Computed values

| formula | symmetry | case | experiment | method | remark | result |
|---|---|---|---|---|---|---|
| L10 NiFe | P4/mmm, no. 123 | (101)-oriented surface, d_slab = 6.1 Å | - | RPBE | - | DOS within ~0.2 eV of EF 0.866 states/eV per atom; near-EF spin polarization -65.31 %; max. atomic spin moment ms 2.797 μ_B |
| rock-salt MgSe | Fm-3m | As substituting for Se, 1 in 27 | - | PBE | - | total spin magnetic moment of the cell 1 μ_B; max. atomic spin moment ms 0.273 μ_B |
| GeC3O8 | C2 | B substituting for C (site 2 of 2), 1 in 6 | - | r2SCAN | doubtful: it includes the strain energy of another functional's geometry | substitution energy -2.87 eV |
| monoclinic Al₃As₂Sb | Cm, no. 8 | Zn_{Al} defect (next to 3 As and 1 Sb), substituted fraction x = 1/15 | - | PBEsol+D3 | doubtful: it includes the strain energy of another functional's geometry | substitution energy 1.17 eV |
| monoclinic InScN₂ | Cm, no. 8 | - | - | PBEsol | - | unit-cell parameter a 12.46 angstrom; unit cell dimension b 3.539 angstrom; lattice constant c 8.220 angstrom |
| Au | Fm-3m | (110) surface, 4.3 Å film | Au (Fm-3m): mean surface energy 1.35 J/m² (solid-vapor) | PW91 | doubtful: it includes the strain energy of another functional's geometry | specific surface energy 0.92 J m-2 |
| trigonal InGaAsSb | P3m1, no. 156 | - | - | PBE | - | mean atomic volume 29.9 Å³ per atom |
| defect chalcopyrite HgGa₂Se₄ | - | Bi_{Se} defect, with 5% bismuth | - | r2SCAN | - | unit-cell parameter a 5.843 angstrom; lattice constant c 10.92 angstrom; doped-site bond distance d_avg, averaged over the 3 nearest neighbours 2.739 angstrom; change in cell volume per atom 1.828 % |